Simulation summary

The reaction O-H* + Hf(MeCp)2Me2 → O-Hf(MeCp)2Me* + CH4 (Hf(MeCp)2Me2 = dimethylbis(methylcyclopentadienyl)hafnium) at a full inhibitor layer of (dimethylamino)trimethylsilane (bound by SiMe3(NMe2) + H* → SiC3H9* + C2H7N; 2.5 per nm²), less one molecule per cell, on amorphous HfO2 film surface with an areal OH density of 6.7/nm² (simulation cell cross-section 1.19 nm²) was studied in rev-vdW-DF2//r2SCAN+rVV10 (remark: not checked against measurements; one patch of a glass that a learned potential made; other bonds change too), where its E(adsorbed products) − E(separated reactants) equals -2.19 eV and its reaction energy including product desorption, relative to the separated reactants equals -2.04 eV.
Within HSE06, K at the Ga position in wurtzite GaN (μ_tot(q = +2) = 0 μB, μ_tot(q = +1) = 1 μB) (remark: the spin is unsure; may be a broken-symmetry spin state) is found to have a configuration-coordinate difference ΔQ between the q = +2 and q = +1 equilibrium geometries of 2.31 amu^½ Å and a maximum ionic displacement between the +2 and +1 charge states of 0.19 angstrom.
Within r2SCAN with HSE06 band edges, P at an interstitial site in HfZrO4 (hafnium zirconium oxide) (P21, no. 4) (atomically ordered alloy) (remark: a lower state may be missing) is found to have a max. stable charge state q of 5 e.
Within PBEsol ΔSCF on r2SCAN geometries, Cl at an interstitial site complexed with substitutional C in diamond cubic Si (Fd-3m, no. 227) (charge -1, atom: C with 3 Si at 1.89 to 1.90 Å, part of the defect) (remark: such values missed their lab check; one k-point can split like atoms by about 0.3 eV) is found to have a ΔEB(C 1s) relative to C_Si (q = 0) of -2.06 eV.
Si on Be's site in wurtzite BeO (P63mc) (with the pure elements as reservoirs) was studied in r2SCAN with HSE06 band edges (remark: an unsure finite-size correction; not checked against measurements), where its E_form (EF at midgap) equals 4.28 eV and its energetically most favorable charge state, Fermi level halfway between VBM and CBM equals 2 e.
Within PBEsol ΔSCF on r2SCAN geometries, an O atom (bonded to 1 Ti at 1.89 Å and 2 Hf at 2.06 to 2.26 Å; 1.9 Å into the amorphous HfO2 from the electrode's outer plane) in a stack of amorphous HfO2 between TiN(001) electrodes with 5.2 more O per nm² (remark: atoms' shifts narrowly missed their lab check; one small model of the interface; the stack has a lower, rebuilt form; the oxide's binding energies are probably too high) is found to have a Fermi-level-referenced O 1s binding energy (calibrated with one measured line) of 530.18 eV.
Within ωB97M-V/C-PCM//B3LYP-D4, the aqueous cleavage of the Si-H bond of Si(AsH2)(SiH3)(OH)-H (a cluster model of silicon with arsenic) by water (competing associative path, not the lowest found, 3 extra explicit waters, pure water) (remark: this method missed its lab check) is found to have a Gibbs free energy of activation ΔG‡ at 25 °C for the greatest climb from the reactants or any previously reached minimum of 118.2 kJ/mol.
the reactant complex of the gas-phase reaction HfCpCl3 + cyclo[NHSiH2NHSiH2] → Hf(cyclo[NSiH2NHSiH2])CpCl2 + HCl (singlet; second reactant: a molecular model of a silazane ring of two Si; surface modeled: silicon nitride) was studied in r2SCAN-D4//ωB97X-D3(BJ) (remark: not checked against measurements; a structure keeps a stray imaginary mode), where its ΔH_298 with respect to the isolated reactants equals -52.6 kJ/mol.
A Ga atom (bonded to 4 O; to 6 O without the defect; 2.07 Å from the defect) at an O vacancy (charge 0; the missing O was bonded to 2 In and 2 Ga; nearest metals In at 2.0 Å, In at 2.0 Å, Ga at 2.1 Å, Ga at 2.5 Å and Ga at 3.1 Å) in amorphous ternary oxide containing indium and gallium in a mole ratio of 1 to 5 was studied in HSE06 on r2SCAN geometries (remark: such values missed their lab check; a learned potential made the glass), where its ⁷¹Ga quadrupole coupling constant (C_Q) equals 30.1 MHz.
The removal of one surface atom as SnCl4(g) on initially clean rutile SnO2(110) with 3.1 O atoms per nm² each replaced by 2 Cl atoms (1.29 nm^2 surface supercell) was studied in rev-vdW-DF2//r2SCAN+rVV10 (remark: not checked against measurements; an upper bound; sensitive to the slab's thickness), where its energy of removal at the most favourable site found, using surface ligands where any are needed equals 3.94 eV.
the elementary step CH2* → CH* + H* on I-covered Ir(111) with 5.8 preadsorbed I atoms per nm² (cell cross-section 1.03 nm^2) was studied in r2SCAN+rVV10//rev-vdW-DF2 (remark: the same calculation in rev-vdW-DF2 missed its lab check on clean surfaces' barriers; an adsorbed state may be short-lived; the saddle is mainly another motion than the bond's breaking), where its activation energy from the adsorbed reactant equals 0.10 eV.
Within LAK on r2SCAN geometries, an O atom (neighbours Ga at 1.86 Å (which has 4 O), Zn at 1.96 Å (3 O), Zn at 2.08 Å (4 O), In at 2.16 Å (5 O); 2.44 Å from the defect) at an O vacancy holding two H (charge 0; as two H on metals; the missing O was bonded to 2 In and 2 Zn; nearest metals Zn at 1.9 Å, In at 2.2 Å, Zn at 2.5 Å, In at 2.5 Å and Zn at 3.0 Å) in amorphous mixed oxide of indium, gallium and zinc in the atomic proportions 3:1:1 (remark: such values missed their lab check; a learned potential made the glass) is found to have a ¹⁷O quadrupole coupling constant (C_Q) of 2.62 MHz and a quadrupolar asymmetry of 0.18.
Tris(acetylacetonato)ruthenium adsorbed on β-Si3N4(0001) slab carrying 6.0 OH and 6.0 NH surface groups per nm² (simulation cell cross-section 1.50 nm²) was studied in HSE06-D3(BJ)//r2SCAN+rVV10 (remark: not checked against measurements; a lower, reacted state exists; the slab has a lower form), where its adsorption energy for molecular (undissociated) adsorption, negative if favourable equals -1.03 eV.
Within r2SCAN+rVV10 on r2SCAN geometries, an extra Rh atom in hydrogenated amorphous silicon nitride (SiN:H) with 20% H (Fermi level at mid-gap) (remark: not checked against measurements; the glass is a bond-switching model; no lower charge was tried) is found to have a preferred charge state of -1 e.
Butylphosphonic acid adsorbed on W (110), bare (1.13 nm² supercell, gas pressure 10 Pa) was studied in transition-state theory on optB88-vdW//r2SCAN+rVV10 (remark: not checked against measurements), where its log10 of the equilibrium fractional coverage by the intact molecule at 250 °C, ignoring reactions equals 0.0.
O at an interstitial site complexed with Si on the C site in 4H-SiC (4H polytype, charge +2, on the C site with 4 Si at 1.88 to 1.90 Å, atom: O with 3 Si at 1.71 to 1.73 Å, part of the defect) was studied in HSE06 ΔSCF on r2SCAN geometries (remark: such values missed their lab check), where its ΔEB(O 1s) relative to O_C (q = +2) equals -0.80 eV.